Q: What does B3LYP-D4/C-PCM give for the second transition state in the aqueous cleavage of the Ga-O bond of Ga(OH)2(H2O)-OIn(OH)2(H2O) (a cluster model of an oxide of In, Ga, Zn or Sn, such as IGZO or ITO) by HF with H3O⁺ (3 further explicit waters, etchant at 1 mol/L, its parts already together, a path on which the metal first binds the new group; at this point: Ga-O breaks)?
A: The length of the Ga–O bond to the leaving group is 2.904 angstrom and the imag. freq. (abs. value) is 71 cm-1.